GFN1-xTB (tight binding) gives W2Mo2S7Te (space group P3m1) (+2.25% (0001) biaxial strain) an E_strain of 11.13 meV per atom and a mean biaxial stress (tension positive) of 4.375 GPa.
PET-OMAD-S (machine-learned potential) predicts that Ta2CS (space group R-3m) (-2.4% (10-10) biaxial strain) has an E_strain of 15.82 meV per atom and a mean biaxial stress (tension positive) of -7.864 GPa.
PBE+D3 gives Cs2FCl (space group R-3m) (+1.2% (0001) biaxial strain) an E_strain of 0.655 meV per atom and a mean biaxial stress (tension positive) of 0.240 GPa.
GGA-PBEsol predicts that Au3PdCu4Sn4 (space group Amm2) (-0.75% uniaxial strain along [100]) (remark: doubtful) has an E_strain of 0.513 meV per atom.
GGA-PBEsol gives cubic potassium niobate (+2% biaxial strain parallel to (001), zero out-of-plane strain) an E_strain of 13.91 meV per atom and a mean biaxial stress (tension positive) of 8.743 GPa.
PET-OMAD-S (machine-learned potential) gives Zn5S4Te (space group I-4m2) (+1.5% (001) biaxial strain) an E_strain of 2.386 meV per atom and a mean biaxial stress (tension positive) of 1.204 GPa.
PET-OMat-S (machine-learned potential) predicts that CoNi3Al4 (space group P4/mmm) (-1.5% (001) biaxial strain) has an E_strain of 2.202 meV per atom and a mean biaxial stress (tension positive) of -1.876 GPa.
GGA-PBEsol predicts that CsBrF (space group I4/mmm) (-0.75% biaxial strain in the (001) plane) has an E_strain of 0.567 meV per atom and a mean biaxial stress (tension positive) of -0.269 GPa.
PET-MAD-S 1.6 (machine-learned potential) predicts that In3AlAs4 (space group R3m) (-2.4% biaxial strain in the (0001) plane, other dimensions held) has an E_strain of 14.34 meV per atom and a mean biaxial stress (tension positive) of -3.756 GPa.
GGA-PBE predicts that AlInN2 (space group R-3m) (uniaxial strain ε = +2.25% along [0001]) has an E_strain of 6.995 meV per atom and a uniaxial normal stress (compression negative) of 9.176 GPa.
PET-OMAD-S (machine-learned potential) gives LaY (space group R3m) (-1.5% biaxial strain in the (0001) plane) an E_strain of 2.131 meV per atom and a mean biaxial stress (tension positive) of -0.712 GPa.
PET-OMAD-S (machine-learned potential) predicts that W2Ta3 (space group Fmmm) (uniaxial strain ε = -3% along [100]) has an E_strain of 9.042 meV per atom and a uniaxial normal stress (compression negative) of -6.100 GPa.
GGA-PBEsol gives Al5PAs4 (space group I-4) (-3% (001) biaxial strain) an E_strain of 15.02 meV per atom and a mean biaxial stress (tension positive) of -3.666 GPa.
MACE-MPA-0 (machine-learned potential) predicts that FeNiSi2 (space group P21) (-4.5% (001) biaxial strain) has an E_strain of 67.12 meV per atom and a mean biaxial stress (tension positive) of -24.02 GPa.
LDA+U predicts that MgZn3O4 (space group Pm) (sheared by +0.75% between the [001] and [100] axes) has an E_strain of 0.095 meV per atom and a stress in shear of 0.305 GPa.
SevenNet-l3i5 (machine-learned potential) gives sodium lanthanum titanate (space group P4/mmm) (sheared by +3.6% between the [100] and [001] axes) an E_strain of 3.707 meV per atom and a stress in shear of 2.756 GPa.
GFN1-xTB (tight binding) gives Ti4CN3 (space group Cmmm) (uniaxial strain ε = +3.6% along [001]) an E_strain of 10.76 meV per atom and a uniaxial normal stress (compression negative) of 9.402 GPa.
MACE-MPA-0 (machine-learned potential) predicts that TiVCo2Si2 (space group P21/m) (+2% biaxial strain in the (001) plane) has an E_strain of 8.453 meV per atom and a mean biaxial stress (tension positive) of 5.277 GPa.
rev-vdW-DF2 gives MgZnO2 (space group R-3m) (-3% (0001) biaxial strain) an E_strain of 19.88 meV per atom and a mean biaxial stress (tension positive) of -11.40 GPa.
TPSS predicts that CuPt-type InAlP2 (-3% (0001) biaxial strain) has an E_strain of 21.69 meV per atom and a mean biaxial stress (tension positive) of -5.014 GPa.
MACE-MPA-0 (machine-learned potential) gives TiTaGe2Si2 (space group F222) (+1.6% (001) biaxial strain) an E_strain of 8.165 meV per atom and a mean biaxial stress (tension positive) of 5.193 GPa.
MACE-MPA-0 (machine-learned potential) predicts that Fe5Pt2Ni4Ag (space group Pmm2) (+0.75% shear strain between [010] and [001]) has an E_strain of 0.250 meV per atom and a stress in shear of 0.832 GPa.
PET-OMat-S (machine-learned potential) predicts that TiWO5 (space group Pmc21) (+1.5% shear strain between [001] and [010]) has an E_strain of 0.222 meV per atom and a stress in shear of 0.278 GPa.
r²SCAN gives Ba2SrTi3O9 (space group Cmmm) (uniaxial strain ε = +0.8% along [100]) an E_strain of 0.662 meV per atom and a uniaxial normal stress (compression negative) of 2.361 GPa.